Simulation summary

r2SCAN+rVV10 run on CdHgSiSe₄ in I4̄ finished: total magnetic moment per atom = 0.0 μB per atom